Calculated properties

formula, functional, remark, result
Fm-3m Al(100) on Fm-3m KBr(100), r²SCAN+rVV10, this method failed a lab check: work of separation, work of separation 0.227 J/m²
Ir(111)/In₂O₃(110) (bixbyite structure), r²SCAN+rVV10, this method failed a lab check: a work of adhesion's change between two substrates, work of separation 1.75 J/m²; work of adhesion (at most twice the metal's surface energy) 1.75 J/m²; contact angle 113 degrees
film of W(100) [Im3̄m] on HfO₂(100) [Pca2₁], r²SCAN+rVV10, this method failed a lab check: work of separation, work of separation 2.85 J/m²
P21/c Bi2O3(010) on C2/c GdNbO4(010), r²SCAN+rVV10, -, work of separation 0.544 J/m²; shortest distance across 2.19 Å; interface dipole -0.944 eV